First-principles data

| compound | case | method | result | expt. |
|---|---|---|---|---|
| gamma-MoC | - | rVV10 | bulk resistivity × MFP, c direction 19.05 10⁻¹⁶ Ω m² | - |
| MoSi2-type OsAl2 | under biaxial strain of -0.5% in the (110) plane | PBEsol on HSE06 bands + SOC | directionally averaged electron mobility at 300 K 111.1 cm²/Vs; electron mobility μn (avg. in strained plane, T = 300 K) 115.3 cm²/Vs; electron drift mobility at 300 K, perpendicular to the strain plane 102.9 cm²/Vs | - |
| body-centered cubic Na | shear strain of +6.75% between the [110] and [001] directions | PBEsol | resistivity ρ at 300 K 3.7 uOhm cm | unstrained Na (bcc, Im-3m): resistivity = 4.69 μΩ cm (293 K) |
| antifluorite Ca2Ge | - | PBEsol | Poisson's ratio (Voigt–Reuss–Hill average) 0.229; polycrystalline P-wave velocity 5.004 km/s; polycrystalline transverse sound velocity 2.968 km/s; Debye temperature ΘD from the average sound velocity 314.8 K | - |